Computed values

Y2CO in R-3m
functional: r²SCAN
highest Γ-point phonon frequency of the simulation cell: 575.0 cm⁻¹

CoMn3Ni4 in P4/mmm, +0.8% uniaxial strain along [110]
functional: PBEsol+DMFT
remark: not the ground state
computed E_gap: 0.00 eV